r2SCAN+rVV10 predicts that a neutral Se vacancy defect (VSe) (site 4 of 6) in monoclinic MoSe₆TaW (#8) (27 atoms per supercell) has a mean radial displacement of the defect's first coordination shell (positive outward) of 0.123 angstrom and a displacement d_max of the most displaced host atom of 0.272 angstrom.